DFT results

With PBEsol ΔSCF on r2SCAN geometries, we obtain for a vacancy of Mg next to a vacancy of O in MgO (Fm-3m) (charge 0, atom: Mg with 6 O at 1.98 to 2.12 Å, 4.2 Å from the defect) (remark: such values missed their lab check, which had only other elements; the frozen core may make Mg's shifts 10 to 20% too large) a binding-energy shift of the Mg 2p photoemission peak from its position in the defect-free material of -0.43 eV.
Calculations on a Mg–Li defect pair (Mg_Zn–Li_Zn) in IGZO (P2/m) (Ga and Zn ordered in rows, charge -1, atom: Mg with 5 O at 1.96 to 2.15 Å, part of the defect) with HSE06 ΔSCF on r2SCAN geometries (remark: such values missed their lab check, which had only other elements; the frozen core may make Mg's shifts 10 to 20% too large) yield a Mg 2p XPS chemical shift vs. Mg on the Zn site (q = 0) of -0.47 eV.